Simulation summary

[HSE06-D3(BJ)//r²SCAN+rVV10] OH-terminated α-cristobalite SiO2(101) with 4.9 OH nm⁻² as single silanols, reaction O-AlEt2* + NH2 → O-AlEt(CH2CH2)* + NH3 (hydrogen abstraction by a radical; following O-H* + AlEt3 → O-AlEt2* + C2H6; the grafted Al is bonded to one O and one OH of the surface), simulation cell of area 1.63 nm² (remark: not checked against measurements; depends by tenths of an eV on whether the radical is hydrogen-bonded; depends on whether the radical takes a hydrogen bond): reaction barrier with respect to the adsorbed initial state = 0.33 eV, E(TS) − E(separated reactants) = -0.25 eV, transition-state energy relative to the adsorbed products = 1.02 eV, overall barrier for reaction and desorption, taken as the largest uphill energy difference from any earlier to any later state = 0.74 eV
[HSE] GaN, zinc substituting for gallium (ZnGa), charge 0, spin 1/2, about Cs symmetry, nucleus: N with 3 Ga at 1.94 to 1.95 Å and 1 Zn at 2.15 Å, with the most spin: ¹⁴N Fermi contact hyperfine constant = 18.5 MHz, dipolar hyperfine coupling T of ¹⁴N (A∥ = A_iso + 2T) = 22.2 MHz, quadrupolar coupling constant C_Q for nitrogen-14 = 3.01 MHz, EFG asymmetry parameter η = 0.03, N↑ − N↓ in the atom's Voronoi cell = 0.457 electrons, atomic s spin population ρ_s (PAW sphere) = 0.013 electrons
[ωB97X-D3(BJ)] gaseous CoH2⁻, triplet, anion of: cobalt dihydride: harmonic wave number ν̃ of vibration 1 of 4 in order of increasing energy = 551 cm⁻¹, harmonic wave number ν̃ of vibration 2 of 4 in order of increasing energy = 552 cm⁻¹, harmonic wave number ν̃ of vibration 3 of 4 in order of increasing energy = 1393 cm⁻¹, harmonic wave number ν̃ of vibration 4 of 4 in order of increasing energy = 1527 cm⁻¹
[r²SCAN] a-InGaZnO (In:Ga:Zn = 1:3:2), O atom (bonded to 2 Ga and 1 Zn at 1.86 to 1.98 Å) (the higher in coupling of 2 such), sample 4, generated by quenching, no defect introduced (remark: such values missed their lab check; a learned potential made the glass): electric quadrupole coupling constant C_Q of the O-17 nucleus = 6.31 MHz, EFG asymmetry parameter η = 0.60
[transition-state theory on rev-vdW-DF2//r²SCAN+rVV10 (no better than guessing on published processes)] bare Ru(0001) versus methylated amorphous SiO2 (a model of SiOCH), with 2.8 Si-CH3 and 1.4 OH per nm², initial uptake of bis(ethylcyclopentadienyl)ruthenium after the inhibitor benzaldehyde (100 Pa; a full layer wherever it stays), precursor supplied at 10 Pa (remark: this method missed its lab check on sticking probabilities; first steps on ideal surfaces, not a film's selectivity; one patch of a glass that a learned potential made; the slab may have a lower form; this approach missed its lab check on selectivity; uptake on Ru(0001) is rough; uptake on SiOCH is rough): lg of the substrate-to-substrate uptake rate ratio, Ru(0001) divided by SiOCH, T = 250 °C = 2.3, lg of the substrate-to-substrate uptake rate ratio, Ru(0001) divided by SiOCH, T = 350 °C = 1.2
[PBEsol ΔSCF on r²SCAN+rVV10 geometries] a-InGaZnO4 (6.9 OH/nm²), C atom (in CH3Al; bonded to 3 H and Al) of the adsorbed product of the step O-H* + O-AlMe2* → (O)2AlMe* + CH4 (earlier: AlMe3 monomer binds at O-H and loses Me as CH4), coverage = 0.86/nm2 (remark: not checked against measurements; one small patch, and a learned potential made the glass; the surface is metastable, as it has a lower form; the product may have lower forms): C 1s XPS chemical shift vs. gas-phase Al(CH3)3 (its C bonded to 3 H and Al) = -1.57 eV
[transition-state theory with Eckart tunneling on ωB97M-V//ωB97X-D3(BJ)] gas-phase reaction Al(CH3CH(CH3)O)(CH3)2 + cyclo[CH2SiH2CH2SiH2] → Al(CH2SiH2CH2SiH2OCH(CH3)2)(CH3)2, second reactant: a molecular model of a carbosilane ring of two Si; surface modeled: a low-k organosilicate (remark: not checked against measurements; another of the model's groups binds in the highest saddle, which may lie too low; overstated, as the saddle lies below the reactants): log10 rate constant (cm3 molecule-1 s-1, 100 °C, high-P limit) = -16.2, log10 rate constant (cm3 molecule-1 s-1, 200 °C, high-P limit) = -16.2, log10 rate constant (cm3 molecule-1 s-1, 300 °C, high-P limit) = -16.2, log10 rate constant (cm3 molecule-1 s-1, 400 °C, high-P limit) = -16.2
[r²SCAN + one-dimensional multiphonon theory with HSE06 coupling] Si, hydrogen–palladium defect pair (H_i–Pd_Si), total magnetic moment 0 μB for q = +1 and 1 μB for q = 0 (remark: the carrier changes its orbital on the way; from an extrapolated curve; other routes probably dominate; such values missed their lab check badly, and real capture can be far faster): direct multiphonon electron capture cross-section at 300 K, charge state +1 = 1.1e-21 cm²
[HSE] monoclinic HfO2, tungsten at an interstitial site (W_i), charge +3, spin 1/2, about C1 symmetry, nucleus: O with 1 W at 2.03 Å and 3 Hf at 2.14 to 2.22 Å, 2.03 Å from the atom with the most spin: Fermi contact hyperfine coupling a_iso of ¹⁷O = -0.03 MHz, axial component of the ¹⁷O hyperfine tensor, (A∥ − A_iso)/2 = -4.55 MHz, nuclear quadrupole coupling constant of ¹⁷O = -2.55 MHz, EFG asymmetry parameter η = 0.71, N↑ − N↓ in the atom's Voronoi cell = 0.036 electrons, local p-channel spin population (PAW-sphere projection) = 0.009 electrons
[CCSD(T)//ωB97X-D3(BJ)] gas-phase dissociative electron attachment e⁻ + SiMe3 → SiMe2 + CH3⁻ (remark: not checked against measurements): E_th (thermochemical, 0 K) = 2.59 eV
[RPBE//rev-vdW-DF2] CH3N(CH3)CH2CHN(CH3)CH3 on the Al/Co-terminated (110) surface of CoAl (remark: the same calculation in rev-vdW-DF2 missed its lab check): reaction energy to form it from the gases CH4, NH3 and H2 = 7.78 eV
[rev-vdW-DF2 on r²SCAN+rVV10 geometries] vitreous Al2SiO5, reaction Si-O + H2O → Si-OH + H-O of one molecule with one Si-O bond, site selected as typical, Si–O distance 1.61 Å, first shell of 4 O for the attacked Si and 2 Si for the leaving O, Si–O–Si = 144° (remark: barely checked against measurements; a learned potential made the glass; other bonds change too; probably about 0.2 eV too low, to judge by coupled cluster on molecules; the search is unsure in glasses with a metal; the highest of 2 saddles; includes the molecule's move from another atom, where it may react more easily; a higher saddle may lie on the way): activation energy E_a from the lowest-energy pre-reaction state at the bond = 2.45 eV